Calculated properties

wurtzite AlN, (Vac(Al)–Be(Al)) defect complex, net spin 1 μB at charge +1 and 0 μB at charge 0, in a metastable form at charge 0 by HSE06 hybrid DFT (remark: the same atoms are lower as another defect; such energies were too low in their lab check) => photon energy of vertical emission on electron capture at charge +1, if radiative 3.22 eV, Franck-Condon photoionization energy for electron release from charge 0 4.71 eV, vertical photoluminescence energy for hole capture at charge 0 0.88 eV, E_abs for hole photoemission to the valence band from q = +1 (vertical) 2.37 eV